First-principles data

Crystal, Space group, Case, Method, Remark, E_vac − E_CBM [eV]
CdTlBr₃, "Pnma, orthorhombic", "(010) surface, 8.2 Å film", DFT (PBEsol), doubtful: a label or description may not fit the structure that was computed, 3.06
GaAgRbF₆, "C2, monoclinic", "(100) surface, 11.5 Å film", HSE06 hybrid DFT, -, 7.44
Zn₃BeSeTe₃, "Cm, monoclinic", "(010) surface, 6.2 Å film", vdW-DF3-opt1, -, 3.75
InMnF3, C2/m, "(100) surface, 10.8 Å film", DFT (PBEsol), not the ground state, 2.87
AlBiO₃, "Pcca, orthorhombic", "(001) surface, 4.9 Å film", HISS+SOC, -, 2.76
CoVSrP₂, "I-4m2, tetragonal", "(100) surface, 3.8 Å film", HSE06 hybrid DFT, doubtful, 3.52
Ga₅PAs₃Sb, "Imm2, orthorhombic", "(010) surface, 8.1 Å film", HSE06 hybrid DFT, -, 3.76
Cu₂BaSe₂, "Pnma, orthorhombic", "(001) surface, 16.0 Å film", HSE06 hybrid DFT, -, 1.83
BiNa₂Fr, "Pmmn, orthorhombic", "(010) surface, 7.6 Å film", r2SCAN meta-GGA, -, 2.24
BiHgCsF₆, "P312, trigonal", "(11-20) surface, 9.4 Å film", DFT (PBEsol), -, 3.63
Zr₂HfS₃Se₃, "R3, rhombohedral", "nanosheet, 1 layer", HISS+SOC, doubtful, 4.98
AuCs₂Br₇, "I4/mmm, tetragonal", "(100) surface, 8.0 Å film", DFT (PBEsol), -, 4.99